Calculated properties

We ran GGA-PBEsol on Li3Al2 (R-3m) (+3% biaxial strain in the (0001) plane, other dimensions held) and found that its density of states within about 0.2 eV of the Fermi energy is 0.207 states/eV per atom, its energy relative to the unstrained structure is 10.96 meV atom⁻¹ and its average in-plane stress (σ<sub>xx</sub> + σ<sub>yy</sub>)/2 (tensile > 0) is 3.406 GPa.
We ran GGA-PBEsol on tantalum titanium silicide (TaTiSi<sub>4</sub>) (#22) and found that its density of states within about 0.2 eV of the Fermi energy is 0.256 states/eV per atom.
When W<sub>2</sub>Ru<sub>3</sub> intermetallic (#139) is calculated with GGA-PBE, the density of states within about 0.2 eV of the Fermi energy is 0.940 states/eV per atom.
When FeCoPtNi intermetallic (#47) is calculated with rVV10, the density of states within about 0.2 eV of the Fermi energy is 0.665 states/eV per atom, the average electron speed at the Fermi level is 3.565 10⁵ m/s, the spin polarisation in the vicinity of the Fermi level is -46.14 % and the largest local magnetic moment (spin contribution) is 2.862 μB.
When hafnium telluride (HfTe<sub>2</sub>) (#164) (+2% biaxial strain in the (0001) plane) is calculated with rev-vdW-DF2, the density of states within about 0.2 eV of the Fermi energy is 0.185 states/eV per atom, the average electron speed at the Fermi level is 3.507 10⁵ m/s, the energy relative to the unstrained structure is 6.800 meV atom⁻¹ and the average in-plane stress (σ<sub>xx</sub> + σ<sub>yy</sub>)/2 (tensile > 0) is 1.755 GPa.
We ran DFT-LDA on indium gallium antimonide (In<sub>4</sub>GaSb<sub>5</sub>) (#160) (at 6 GPa) (remark: doubtful) and found that its density of states within about 0.2 eV of the Fermi energy is 0.019 states/eV per atom.
When barium nickel arsenide (BaNi<sub>2</sub>As<sub>2</sub>) (#12) (-1% biaxial strain in the (001) plane) is calculated with GGA-PBE, the density of states within about 0.2 eV of the Fermi energy is 0.729 states/eV per atom, the energy relative to the unstrained structure is 1.621 meV atom⁻¹ and the average in-plane stress (σ<sub>xx</sub> + σ<sub>yy</sub>)/2 (tensile > 0) is -1.248 GPa.
When ZrSi<sub>3</sub>C<sub>2</sub>Ge<sub>2</sub> (#156) (at 6 GPa) is calculated with rev-vdW-DF2, the density of states within about 0.2 eV of the Fermi energy is 0.422 states/eV per atom.
We ran r²SCAN on TaSiC<sub>2</sub> (#156) (+2.25% biaxial strain in the (0001) plane) and found that its density of states within about 0.2 eV of the Fermi energy is 0.166 states/eV per atom.
We ran GGA-PBEsol on Y2Ti2O3S3 (P-4m2) and found that its density of states within about 0.2 eV of the Fermi energy is 0.559 states/eV per atom, its spin polarisation in the vicinity of the Fermi level is -9.36 % and its largest local magnetic moment (spin contribution) is 0.203 μB.
When LiLaIn<sub>6</sub> intermetallic (#123) (+3% uniaxial strain along [110], other dimensions held) is calculated with RPBE, the density of states within about 0.2 eV of the Fermi energy is 0.485 states/eV per atom.
When epsilon-Ti<sub>2</sub>N (#136) (+1.5% uniaxial strain along [100]) is calculated with GGA-PBEsol, the density of states within about 0.2 eV of the Fermi energy is 0.493 states/eV per atom.
When zirconium tungsten carbide (Zr<sub>4</sub>WC<sub>5</sub>) (#166) (-1% biaxial strain in the (0001) plane) is calculated with LAK, the density of states within about 0.2 eV of the Fermi energy is 0.192 states/eV per atom.
We ran PBE+SOC on a 2D form of hafnium molybdenum sulfide (HfMoS<sub>4</sub>) and found that its density of states within about 0.2 eV of the Fermi energy is 0.548 states/eV per atom.
We ran DFT-LDA on Ti2CS2 (I4/mmm) (+3.38% shear strain between [110] and [001]) and found that its density of states within about 0.2 eV of the Fermi energy is 0.330 states/eV per atom.
When rocksalt TiN (#225) is calculated with MS2, the density of states within about 0.2 eV of the Fermi energy is 0.406 states/eV per atom, the average electron speed at the Fermi level is 7.359 10⁵ m/s, the G<sub>Hill</sub> is 204.2 GPa, the aggregate Young's modulus Y (VRH) is 501.7 GPa, the elastic modulus C<sub>11</sub> is 668.0 GPa and the elastic modulus C<sub>12</sub> is 128.1 GPa. Experimentally, TiN (Fm-3m) has a shear modulus of 192 GPa (cubic), a Young's modulus of 450 GPa (298 K), a C11 of 625 GPa (cubic) and a C12 of 165 GPa (cubic).
When InBNSb (#160) is calculated with PBE+D4, the density of states within about 0.2 eV of the Fermi energy is 0.126 states/eV per atom.
We ran SCAN on zirconium zinc phosphide (ZrZnP) (#189) and found that its density of states within about 0.2 eV of the Fermi energy is 0.534 states/eV per atom.
We ran GGA-PBEsol on rocksalt ZrN (#225) and found that its density of states within about 0.2 eV of the Fermi energy is 0.324 states/eV per atom and its average electron speed at the Fermi level is 10.42 10⁵ m/s.
We ran r2SCAN+D3(BJ) on GeSiBi<sub>2</sub>Cl<sub>2</sub> (#25) (remark: doubtful) and found that its density of states within about 0.2 eV of the Fermi energy is 0.300 states/eV per atom.
We ran r²SCAN on La2Al3In (Pmm2) (+1% biaxial strain in the (001) plane) and found that its density of states within about 0.2 eV of the Fermi energy is 0.483 states/eV per atom.
We ran LDA+SOC on Zr<sub>2</sub>S<sub>3</sub>Se (#156) (remark: doubtful) and found that its density of states within about 0.2 eV of the Fermi energy is 0.237 states/eV per atom.
We ran GGA-PBE on CoRu<sub>2</sub>Ni intermetallic (#187) (on the lattice of MoRu2Ni) and found that its density of states within about 0.2 eV of the Fermi energy is 1.263 states/eV per atom, its average electron speed at the Fermi level is 2.957 10⁵ m/s, its spin polarisation in the vicinity of the Fermi level is 14.92 %, its largest local magnetic moment (spin contribution) is 1.372 μB, its polarization-averaged intraband plasma energy is 5.481 eV and its ħω_p,ab is 6.168 eV.
We ran SCAN on Ga3N2As (I-4m2) (-1.5% biaxial strain in the (100) plane) and found that its density of states within about 0.2 eV of the Fermi energy is 0.067 states/eV per atom.